First-principles data

- underdense amorphous InGaZnO4 of density 5.24 g/cm³, O atom (neighbours Ga at 1.85 Å (which has 4 O), Ga at 1.88 Å (4 O), In at 2.23 Å (5 O); 2.75 Å from the defect) at interstitial H (charge -1; as H on metal; nearest metals In at 1.7 Å, Ga at 2.7 Å, Zn at 3.0 Å, Zn at 3.3 Å and Ga at 3.5 Å): HSE06 on r2SCAN geometries (remark: such values missed their lab check; a learned potential made the glass; usually not the lowest form at this charge) electric quadrupole coupling constant C_Q of the O-17 nucleus 5.71 MHz, quadrupolar asymmetry parameter ηQ 0.63
- a-InGaZnO (In:Ga:Zn = 1:3:6), O atom (bonded to 1 In, 1 Ga and 2 Zn at 1.86 to 2.19 Å), defect-free, quenched sample 4: LAK on r2SCAN geometries (remark: such values missed their lab check; a learned potential made the glass) electric quadrupole coupling constant C_Q of the O-17 nucleus 3.35 MHz
- amorphous In-Zn-O with In:Zn = 2:1, O atom (of a hydroxyl; neighbours In at 2.22 Å (which has 6 O), In at 2.24 Å (6 O), In at 2.65 Å (6 O); H at 0.974 Å; 0.97 Å from the defect) at interstitial H (charge -1; as a hydroxyl; nearest metals Zn at 2.6 Å, In at 2.7 Å, In at 2.8 Å, Zn at 2.9 Å and In at 3.1 Å): r²SCAN (remark: such values missed their lab check; a learned potential made the glass; it may ionize in a larger cell; metals trap two of the electrons, and in HSE06 such forms are almost never as stable as charge +1) electric quadrupole coupling constant C_Q of the O-17 nucleus -5.71 MHz, quadrupolar asymmetry parameter ηQ 0.07
- amorphous Ga-Zn-O with Ga:Zn = 1:1, O atom (bonded to 2 Ga and 1 Zn at 1.89 to 1.95 Å), defect-free, quenched sample 2: r2SCAN with semicore states (remark: such values missed their lab check; a learned potential made the glass) electric quadrupole coupling constant C_Q of the O-17 nucleus 3.75 MHz
- a-InGaZnO (In:Ga:Zn = 5:1:6), O atom (bonded to 2 In and 2 Zn; 2.86 Å from the defect) at an O vacancy holding one H (charge -1; as H on metal; the missing O was bonded to 1 In, 1 Ga and 1 Zn; nearest metals In at 1.7 Å, In at 2.0 Å, In at 2.3 Å, Zn at 2.3 Å and Zn at 3.7 Å): HSE06 on r2SCAN geometries (remark: such values missed their lab check; a learned potential made the glass; the structure isn't a minimum in HSE06; metals trap two of the electrons, and in HSE06 such forms are almost never as stable as charge +1) electric quadrupole coupling constant C_Q of the O-17 nucleus 4.75 MHz
- a-InGaZnO (In:Ga:Zn = 5:1:3), O atom (bonded to 1 In, 1 Ga and 1 Zn; 3.36 Å from the defect) at an O vacancy (charge 0; the missing O was bonded to 2 In, 1 Ga and 1 Zn; nearest metals Ga at 1.8 Å, In at 2.1 Å, In at 2.1 Å, Zn at 2.5 Å and Ga at 3.5 Å): LAK on r2SCAN geometries (remark: such values missed their lab check; a learned potential made the glass) electric quadrupole coupling constant C_Q of the O-17 nucleus 4.71 MHz
- a-InGaZnO (In:Ga:Zn = 1:1:4), O atom (bonded to 1 Ga and 3 Zn; to 1 In, 1 Ga and 2 Zn without the defect; 2.79 Å from the defect) at an O vacancy (charge +2; the missing O was bonded to 1 In, 1 Ga and 1 Zn; nearest metals Ga at 1.9 Å, In at 2.1 Å, Zn at 2.3 Å, Zn at 3.2 Å and Zn at 3.3 Å): r²SCAN (remark: such values missed their lab check; a learned potential made the glass; includes a lasting rearrangement of the glass) electric quadrupole coupling constant C_Q of the O-17 nucleus 2.08 MHz, quadrupolar asymmetry parameter ηQ 0.48
- In2O3 in the amorphous state, O atom (bonded to 4 In; 3.09 Å from the defect) at interstitial H (charge +1; as a hydroxyl; nearest metals In at 2.6 Å, In at 2.6 Å, In at 2.6 Å, In at 3.1 Å and In at 3.5 Å): r²SCAN (remark: such values missed their lab check; a learned potential made the glass) electric quadrupole coupling constant C_Q of the O-17 nucleus 3.19 MHz, quadrupolar asymmetry parameter ηQ 0.68
- a-InGaZnO (In:Ga:Zn = 4:2:3), O atom (bonded to 3 In and 1 Zn at 1.92 to 2.22 Å), defect-free, quenched sample 5: r²SCAN (remark: such values missed their lab check; a learned potential made the glass) electric quadrupole coupling constant C_Q of the O-17 nucleus 2.38 MHz, quadrupolar asymmetry parameter ηQ 0.88
- a-InGaZnO (In:Ga:Zn = 1:3:2), O atom (bonded to 2 Ga and 1 Zn; 2.69 Å from the defect) at an O vacancy (charge +2; the missing O was bonded to 3 Ga; nearest metals Ga at 1.9 Å, Ga at 1.9 Å, Ga at 2.4 Å, Zn at 2.7 Å and Zn at 3.1 Å): HSE06 on r2SCAN geometries (remark: such values missed their lab check; a learned potential made the glass) electric quadrupole coupling constant C_Q of the O-17 nucleus 6.34 MHz
- amorphous In-Zn oxide (In:Zn = 1:1), O atom (bonded to 3 In and 1 Zn; 3.86 Å from the defect) at interstitial H (charge +1; as a hydroxyl; nearest metals Zn at 2.5 Å, In at 2.6 Å, In at 2.6 Å, Zn at 2.6 Å and Zn at 2.9 Å): HSE06 on r2SCAN geometries (remark: such values missed their lab check; a learned potential made the glass; includes a lasting rearrangement of the glass) electric quadrupole coupling constant C_Q of the O-17 nucleus 2.29 MHz
- a-InGaZnO (In:Ga:Zn = 1:1:2), O atom (bonded to 2 Ga and 2 Zn; to 2 Ga and 1 Zn without the defect; 3.51 Å from the defect) at an O vacancy (charge +2; the missing O was bonded to 1 In and 2 Ga; nearest metals In at 2.2 Å, Ga at 3.0 Å, Ga at 3.0 Å, Zn at 3.1 Å and Ga at 3.4 Å): LAK on r2SCAN geometries (remark: such values missed their lab check; a learned potential made the glass) electric quadrupole coupling constant C_Q of the O-17 nucleus -4.27 MHz
- a-InGaZnO (In:Ga:Zn = 2:1:1), O atom (bonded to 2 In and 1 Ga; 3.26 Å from the defect) at an O vacancy holding one H (charge +1; as H on metal; the missing O was bonded to 3 In and 1 Zn; nearest metals Zn at 1.9 Å, In at 2.1 Å, In at 2.5 Å, In at 2.6 Å and Zn at 3.5 Å): LAK on r2SCAN geometries (remark: such values missed their lab check; a learned potential made the glass) electric quadrupole coupling constant C_Q of the O-17 nucleus 4.54 MHz
- amorphous In-Ga-O with In:Ga = 2:1, O atom (bonded to 3 In and 1 Ga; 3.20 Å from the defect) at an O vacancy holding one H (charge +1; as H on metal; the missing O was bonded to 1 In and 2 Ga; nearest metals Ga at 2.1 Å, Ga at 2.5 Å, In at 3.1 Å, Ga at 3.2 Å and Ga at 3.6 Å): r²SCAN (remark: such values missed their lab check; a learned potential made the glass) electric quadrupole coupling constant C_Q of the O-17 nucleus -3.00 MHz, quadrupolar asymmetry parameter ηQ 0.51
- amorphous In-Zn-O with In:Zn = 5:1, O atom (bonded to 4 In; to 3 In and 1 Zn without the defect; 3.45 Å from the defect) at interstitial H (charge -1; as a hydroxyl; nearest metals Zn at 2.5 Å, In at 2.6 Å, In at 2.8 Å, In at 2.9 Å and In at 2.9 Å): HSE06 on r2SCAN geometries (remark: such values missed their lab check; a learned potential made the glass; it may ionize in a larger cell; metals trap two of the electrons, and in HSE06 such forms are almost never as stable as charge +1; includes a lasting rearrangement of the glass) electric quadrupole coupling constant C_Q of the O-17 nucleus 2.33 MHz
- amorphous In-Ga oxide (In:Ga = 1:1), O atom (bonded to 4 In at 2.11 to 2.47 Å), defect-free, quenched sample 1: HSE06 on r2SCAN geometries (remark: such values missed their lab check; a learned potential made the glass) electric quadrupole coupling constant C_Q of the O-17 nucleus -1.35 MHz